CdZnO2 (space group Pna21), (100) surface, 5.9 Å film
functional: HISS
remark: doubtful: it includes the strain energy of another functional's geometry
surface energy γ: 0.8 J/m^2

BaSbO2Cl (space group Cmcm), (100) surface, 8.7 Å film
functional: HSE06
computed smallest valence-to-conduction band gap at the same k-point: 2.704 eV